formula & symmetry & method & result & experimental value \\
\hline
tetragonal iron(II) chromite & - & r²SCAN+U & energy of formation -2.17 eV/atom & FeCr2O4 (chromite, Fd-3m): formation enthalpy -1444.7 kJ/mol (298 K) \\
MnTi & Pm-3m, #221 & DFT-r2SCAN & largest atomic moment 2.16 μB; magnetisation 0.39 T; size of the spin polarisation at Fermi level 72 % & - \\
Rb2HfO3 & Cmcm & DFT-r2SCAN & shear modulus 22 GPa; Young's modulus 58 GPa & - \\
W$_{2}$TaC$_{2}$ & R-3m, #166 & Ziman's formula (on r²SCAN's electron-phonon coupling, with PBEsol's spin-orbit correction) & rise of the phonon-limited resistivity with temperature at 300 K in r2SCAN, with any correction for spin-orbit coupling 0.379 % per K & - \\
Zr$_{2}$HgO$_{5}$ & Cmcm, #63 & DFT-HSE06 & net moment 0.00 μB/atom & - \\
ZnMg$_{3}$Te$_{4}$ & P-43m, #215 & MPB, on r²SCAN with the gap of HSE06 & least pitch of two waveguides at 1550 nm 1778 nm & - \\
CdV2O6 & C2/m & DFT-HSE06 & theoretical band gap 4.29 eV & - \\
GaSr$_{2}$ (012) surface & Pnma, #62 & r²SCAN+rVV10 & surface energy 0.67 J/m2 & - \\